Simulation summary

- Ca6Se3S2 (C2/m): HSE06 E_form -2.01 eV atom⁻¹
- TaW3Mo4 (Pmmm, no. 47), +1.5% biaxial strain in the (100) plane: HISS (remark: doubtful) strain energy 13.93 meV per atom
- RbNa2BiBr6 (R3): PBEsol directional harmonic mean hole mass ⟨1/mh*⟩⁻¹ 2.760 m_e, isotropic shear modulus μ (Hill approximation) 4.80 GPa, polycrystalline Young's modulus (Hill) 12.93 GPa, C11 20.50 GPa, C12 12.66 GPa
- TiIrSi2 (Pmn21, no. 31): rSCAN (remark: doubtful: it includes the strain energy of another functional's geometry) E_form -0.59 eV atom⁻¹
- LaCu2Ag3 (P6/mmm, no. 191), on the lattice of LaPt2Ag3: BLYP density of states N(E) averaged over approximately EF ± 0.2 eV 0.576 states/eV per atom
- WB (I41/amd, no. 141), on the lattice of VB: PBEsol ab-plane electron-phonon resistivity at 300 K 7.471 micro-ohm cm, phonon-limited resistivity along the c axis at 300 K 9.962 micro-ohm cm, electron-phonon mass enhancement parameter λ 0.344, conduction-electron mean free path at 300 K 12.48 nm; vs experiment: unstrained WB (β, Cmcm): resistivity 86 μΩ cm; unstrained WB (β, orthorhombic Bf CrB-type, Cmcm): resistivity 25 μΩ cm
- SnB2TiO6 (R-3): rev-vdW-DF2 (remark: doubtful: it includes the strain energy of another functional's geometry) E_form -2.52 eV atom⁻¹
- Co2Al2Si (P-3m1, no. 164), +2% uniaxial strain along [0001], other dimensions held: HISS calculated energy band gap 0.00 eV
- Sc4SiGeS2 (I-4m2): PBEsol calculated energy band gap 0.00 eV
- BaSrCu2 (P4/mmm, no. 123), on the lattice of BaSrZn2: HSE06 density of states N(E) averaged over approximately EF ± 0.2 eV 0.669 states/eV per atom, ⟨vF⟩ 4.681 10⁵ m/s
- Cs2BiOF5 (I4mm, no. 107), on the lattice of Cs2SbOF5: HSE06 calculated Eg (direct) 3.628 eV
- K3AuC4N4 (R3c, no. 161): PBEsol atomic volume 20.0 A^3/atom
- AuIn2 (Fm-3m): BEEF-vdW E_form -0.18 eV atom⁻¹; vs experiment: formation enthalpy -18 kcal/mol (298.15 K)
- Al4Se3SH4 (P1, no. 1): rVV10 (remark: doubtful) conduction-band effective mass 0.75 m_e
- ScInAlN3 (P3m1, no. 156): TASK conduction-band effective mass 0.61 m_e
- Rb3AuBr2 (Immm, no. 71): vdW-DF2 calculated energy band gap 3.07 eV